Simulation summary

- CoSi2 (Fm-3m, #225), interstitial hydrogen (H_{i}) diffusion, ignoring quantum-mechanical tunneling: r²SCAN + harmonic transition-state theory (remark: not checked against measurements) DD/DH at 100 °C 0.62, DD/DH at 400 °C 0.67, DD/DH at 800 °C 0.69